First-principles data

gaseous SeHEt, name: ethylhydridoselenium
functional: binary-encounter-Bethe (BEB) theory on Hartree-Fock orbitals with an ωB97M-V threshold
remark: not checked against measurements
k_ion (Maxwellian electrons, kBT = 2 eV): 4.5e-16 m³/s
k_ion (Maxwellian electrons, kBT = 3 eV): 3e-15 m³/s
k_ion (Maxwellian electrons, kBT = 5 eV): 1.7e-14 m³/s
k_ion (Maxwellian electrons, kBT = 10 eV): 7.9e-14 m³/s

fourth transition state in the aqueous cleavage of the Zr-O bond of ZrF3-OZr(OH)3 (a cluster model of ZrO2) by H3PO4, 3 further explicit waters, etchant at 1 mol/L, a path on which the metal first binds the new group; at this point: Zr-O breaks
functional: ωB97M-V/SMD//B3LYP-D4
Zr-O Wiberg bond order (bond to the leaving group): 0.04
IAO charge on the central Zr atom: 1.96 e
IAO charge on the leaving O: -0.81 e

Cl on O's site in amorphous InGaZnO4, at an O site originally bonded to Ga at 1.82 Å, In at 2.10 Å, In at 2.11 Å
functional: HSE06 hybrid DFT
remark: a learned potential made the glass; not checked against measurements; one site in one model
(+1/-1) level's depth below the conduction band minimum: -0.77 eV

Br-covered Si(100) at 13.5 Br atoms/nm², starting from the clean p(2×2) buckled-dimer surface, removal of one surface atom as SiBr3(g), A = 1.18 nm² per surface cell
functional: HSE06//r2SCAN+rVV10
remark: not checked against measurements; a rebuilt layer, which a real surface needn't reach; an upper bound
removal energy at the easiest site found, with any ligands taken from the surface: 1.67 eV

La+W co-substituted Hf0.5Zr0.5O2 with the tetragonal P42/nmc structure (cation-site fractions: 12.5% La, 6.25% W), no applied stress, one SQS realization with cell contents Hf13Zr13La4W2O64
functional: r2SCAN meta-GGA
remark: not checked against measurements; the tetragonal cell is distorted, and is tetragonal only on average
tr(ε∞)/3: 4.84

bare NiSi (010) substrate (Pnma axes, b < a, c), O atom (in O3Ru; bonded to Ru, and to 2 Ni of the surface) of reacted RuO4 (split into O3Ru (on Ni and Si) and O (on Si)), surface coverage 0.89 nm⁻²
functional: RPBE ΔSCF on r2SCAN+rVV10 geometries
remark: not checked against measurements; the thin slab distorts; the surface is metastable, as it has a lower form; other products may be lower
O 1s binding energy shift relative to O bonded to Ru in gas-phase RuO4 (work function of the adsorbate-free surface added): -4.83 eV

Ta ad-cluster of 4 atoms on a freestanding MoS2 sheet one layer thick, lacking one in 16 of its top S atoms, most favorable stacked or standing-up configuration
functional: r2SCAN+rVV10
shortest Ta-Ta distance in the cluster: 2.56 angstrom
distance to the nearest surface S atom: 2.46 angstrom
net Bader charge of the cluster: 1.81 e
cluster-projected net spin moment, Hirshfeld scheme: 0.1 μ_B
E_adh, frozen free-cluster reference (positive = bound): 7.45 eV

antipolar orthorhombic (Pbca) ZrO2 with Ge on 6.25% of the cation sites, stress-free, one quasi-random Zr30Ge2O64 cell
functional: r2SCAN meta-GGA
remark: not checked against measurements
relative energy (polar Pca2_1 phase = 0): 21.9 meV per formula unit

bulk diffusion of Cl in Cu
functional: DFT (PBEsol)
remark: the same calculation in r2SCAN missed its lab check
migration barrier of the Cl_Cu–V_Cu complex: 1.12 eV

bare α-Al2O3(0001), surface Al atom (bonded to 3 O, and to N of the adsorbate; 0.3 Å above the adsorbate-free surface's top heavy atom; one of 2 alike) beside intact adsorbed ZrCp(NMe2)3, coverage 0.73 per nm²
functional: r2SCAN ΔSCF on r2SCAN+rVV10 geometries
remark: its lab check passed, but had no case like this; partly dissociated, with a bond stretched by over 18%; its calibration, in a metal, may not carry over; at best metastable, as a reacted form is lower
Al 2p3/2 core-level binding energy (CLBE, from the surface's pre-adsorption vacuum level, aligned to one measured peak): 78.06 eV

unsupported (001) nanosheet comprising 6 cationic layers of orthorhombic Pca21-HfO2, polar axis [001], 1×2 slab with 2 OH⁻ added to the positively poled face and 2 H⁺ to the negatively poled face, 2 Hf replaced by La and 1 O removed per 52 Å² cell, La in the outermost cation layer of the negatively poled face
functional: r2SCAN+rVV10
remark: this method missed its lab check; includes a lasting rearrangement of the host; the doped film is only metastable with the dopants in the middle
La segregation energy with respect to the middle of the slab (negative values favour segregation): -1.071 eV per La

methylated a-SiO2 representing SiOCH, with surface densities of 2.8 nm⁻² for Si-CH3 and 1.4 nm⁻² for OH, tricarbonyl(2,3-dimethylbutadiene)ruthenium adsorbed on a full inhibitor layer of bis(dimethylamino)dimethylsilane (bound by SiMe2(NMe2)2 + H* → SiC4H12N* + C2H7N; 0.7 per nm²), lateral cell area 1.45 nm², under 10 Pa of gas
functional: transition-state theory on ωB97M-V//r2SCAN+rVV10
remark: not checked against measurements; one patch of a glass that a learned potential made; the slab may have a lower form; with estimated vibrations
log10(θ) at adsorption-desorption equilibrium for the intact molecule, 250 °C, reactions ignored: -8.8

a-In–Ga–Zn–O with cation ratio In:Ga:Zn = 3:1:2, O atom (bonded to 3 In and 1 Zn; 2.53 Å from the defect) at interstitial H (charge -1; as a hydroxyl; nearest metals In at 2.6 Å, In at 2.7 Å, In at 3.0 Å, In at 3.0 Å and In at 3.1 Å)
functional: r2SCAN meta-GGA
remark: such values missed their lab check; a learned potential made the glass; the structure isn't a minimum in HSE06; it may ionize in a larger cell; metals trap two of the electrons, and in HSE06 such forms are almost never as stable as charge +1; includes a lasting rearrangement of the glass
¹⁷O QCC (C_Q): -1.51 MHz
quadrupole asymmetry parameter η: 0.51

a-InZnO (In:Zn = 1:1), O atom (bonded to 2 In and 1 Zn at 1.93 to 2.11 Å), quenched structure 3, no defects
functional: r2SCAN with semicore states
remark: such values missed their lab check; a learned potential made the glass
¹⁷O QCC (C_Q): 4.27 MHz

parallel bilayer of InSe with its upper layer shifted 1/6 of the cell's long diagonal from AbbA AbbA stacking, at +4% biaxial strain, sites lettered from the bottom, anions in capitals, AbbA BccB is at 1/3
functional: r2SCAN+rVV10
remark: not checked against measurements
sliding energy measured from the AbbA BccB registry: 71.82 meV per unit cell
perpendicular distance between facing atomic planes of neighbouring layers: 3.540 angstrom
change in electrostatic potential from the bottom vacuum to the top vacuum: 4.9 mV

a-In–Ga–Zn–O with cation ratio In:Ga:Zn = 3:1:1, In atom (bonded to 5 O at 2.11 to 2.27 Å), quenched structure 1, no defects
functional: HSE06 on r2SCAN geometries
remark: such values missed their lab check, which had only other elements; a learned potential made the glass
¹¹⁵In NMR quadrupolar coupling parameter C_Q: -115 MHz

NaCl-type SnP
functional: TASK
remark: not checked against measurements
product of bulk resistivity and electron mean free path, ρ₀λ, for constant mean free path: 9.33 ×10⁻¹⁶ Ω m²

gaseous BEt, name: ethylboron
functional: ωB97X-D3(BJ)
stockholder (Hirshfeld) charge on B: 0.00 e
Hirshfeld charge of the ethyl ligand: 0.00 e

charge-compensated Y/Gd co-doped polar orthorhombic ZrO2 (Pca2_1) with Y on 6.25% and Gd on 6.25% of cation sites and vacancies on 3.12% of O sites, no applied stress, one SQS realization with cell contents Zr28Y2Gd2O62
functional: r2SCAN+rVV10
remark: not checked against measurements; a more distorted form of the stress-free polar phase is lower; 4f levels left out
calculated bandgap energy (counting any defect levels): 3.9 eV

the gas-phase reaction CH2CHCHCCCH2 → CH2CHCCCCH + H2
functional: optB88-vdW//PBE0-D3(BJ)
remark: the same calculation in ωB97M-V missed its lab check on main-group barriers
single-step activation enthalpy at 298 K: 315.0 kJ mol⁻¹

uncovered W(100) substrate, one impact of a neutral 25 eV He atom, normal incidence, impact parameters 0.81 Å to top-layer W and 1.67 Å to W at depth 1.5 Å, slab at 0 K, depth measured from the topmost host atom, positive inward
functional: r2SCAN molecular dynamics
remark: one trajectory, not a mean
kinetic energy (KE) of the bombarding particle after 0.4 fs: 24.98 eV
kinetic energy (KE) of the bombarding particle after 2.2 fs: 24.92 eV
kinetic energy (KE) of the bombarding particle after 4.1 fs: 24.78 eV
kinetic energy (KE) of the bombarding particle after 6 fs: 23.84 eV
kinetic energy (KE) of the bombarding particle after 8 fs: 14.86 eV
kinetic energy (KE) of the bombarding particle after 10.5 fs: 18.24 eV

amorphous Si3N4 with 4.3 NH2 and 4.3 NH per nm², reaction C2H3O2* + H* → CH4 + CO2* at a full inhibitor layer of acetic acid (bound by AcOH + NH2* → C2H3O2* + NH3; 4.3 per nm²), 1.16 nm² cell
functional: transition-state theory on r2SCAN+rVV10
remark: this method missed its lab check on layers' densities and losses; its edge-sharing tetrahedra may be unusually reactive; one patch of a glass that a learned potential made; the loss may only thin the layer; the slab has a lower form; with estimated vibrations
log10(r_net / s⁻¹) per site at 150 °C, competing reactions neglected: -30.5
log10(r_net / s⁻¹) per site at 250 °C, competing reactions neglected: -22.2
log10(r_net / s⁻¹) per site at 350 °C, competing reactions neglected: -16.5
log10(r_net / s⁻¹) per site at 450 °C, competing reactions neglected: -12.4

tetragonal (P42/nmc) Hf0.5Zr0.5O2 with Nb on 12.5% of the cation sites and compensating vacancies on 3.12% of the cation sites, stress-free, one quasi-random Zr14Hf13Nb4O64 cell
functional: HSE06 on r2SCAN+rVV10 geometries
remark: the same calculation in r2SCAN+rVV10 missed its lab check; the tetragonal cell is distorted, and is tetragonal only on average
relative energy (polar Pca2_1 phase = 0): 26.2 meV per formula unit

gas-phase dissociative ionization e⁻ + Sb(iPr)Cl2 → SbCl2 + iPr⁺ + 2 e⁻
functional: r2SCAN-D4//ωB97X-D3(BJ)
remark: not checked against measurements
reaction threshold energy from thermochemistry at 0 K: 9.45 eV

unsupported (100) nanosheet comprising 6 cationic layers of orthorhombic Pca21-ZrO2, c as the polar axis, uptake of 3 H2O per surface in a 26 Å² cell
functional: PBEsol on r2SCAN+rVV10 geometries
remark: not checked against measurements; some molecules are loosely bound and turn easily; sensitive to the arrangement of H
absolute electrostatic potential energy difference between the vacuum regions on either side of the slab: 0.04 eV

AlCl3 adsorbed on Ru(0001), with a quarter layer of O in hcp hollows (2×2), coverage 0.99 per nm², intact
functional: vdW-DF2
length of the shortest adsorbate-to-surface Al-O bond: 1.82 angstrom

free-standing HfO2 slab (parent phase: tetragonal P42/nmc, orientation: (001), cation layers: 4), Miller indices referred to a 3.6 × 3.6 × 5.2 Å cell, 2 H2O adsorbed per 25 Å² surface cell on each side
functional: r2SCAN+rVV10
remark: not checked against measurements; the film left that phase as it relaxed, and what it became depends on the search; sensitive to the arrangement of H
absolute electrostatic potential energy difference between the vacuum regions on either side of the slab: 0.00 eV

clean Ge(001)-2×1, neutral Al atom on Ge's site, 1.28 nm² cell
functional: RPBE//r2SCAN+rVV10
remark: r2SCAN+rVV10 missed its lab check; may include the trapping of the dopant's carrier
layer-9-to-top-layer segregation energy, negative values favour segregation: 0.20 eV
segregation energy from the ninth to the second atomic layer, negative if favourable: 0.46 eV
ΔE(9→3) between dimer rows, negative when favorable: -0.15 eV
E_seg, 9th → 3rd layer, under a dimer row (negative if favorable): -0.08 eV
E(layer 4, between dimer rows) − E(layer 9): -0.08 eV
E_seg(9→4), site below a dimer row, negative = favourable: 0.03 eV

gaseous InMe(OiPr), name: isopropoxo(methyl)indium
functional: ωB97M-V//ωB97X-D3(BJ)
weight of In-centered 5s orbitals in the relaxed anion's excess-electron orbital: 34 %
weight of In-centered 5p orbitals in the relaxed anion's excess-electron orbital: 30 %
weight of C-centered 2p orbitals in the relaxed anion's excess-electron orbital: 23 %
weight of C-centered 2s orbitals in the relaxed anion's excess-electron orbital: 4 %
added-electron orbital character not attributable to occupied free-atom shells (geometry-optimized anion): 4 %
rms radius of the anion orbital holding the extra electron after geometry relaxation: 2.2 angstrom

gas-phase reaction Ir(allyl)(cod) + NH3 → Ir(NH2)(cod) + propene, cod: 1,5-cyclooctadiene
functional: CCSD(T)//PBE0-D3(BJ)
remark: not checked against measurements; the saddle lies below the separated products; the barrier from the reactants' complex may be much higher
enthalpy of activation at 298 K (one step, relative to separated reactants): 60.3 kJ mol⁻¹

the reactant complex of the gas-phase protolysis AlF3 + HCl → AlClF2 + HF, singlet
functional: ωB97X-D3(BJ)
S_rel (298 K, 1 bar, separated reactants as zero): -109.2 J/(mol K)
Hirshfeld fragment charge (first reactant): -0.30 e

a-In–Ga–Zn–O with cation ratio In:Ga:Zn = 10:1:1, In atom (bonded to 5 O; 3.64 Å from the defect) at interstitial H (charge -1; as a hydroxyl; nearest metals In at 2.6 Å, Ga at 2.6 Å, Ga at 2.8 Å, In at 2.8 Å and In at 3.1 Å)
functional: HSE06 on r2SCAN geometries
remark: such values missed their lab check, which had only other elements; a learned potential made the glass; it may ionize in a larger cell; metals trap two of the electrons, and in HSE06 such forms are almost never as stable as charge +1; includes a lasting rearrangement of the glass
¹¹⁵In NMR quadrupolar coupling parameter C_Q: -345 MHz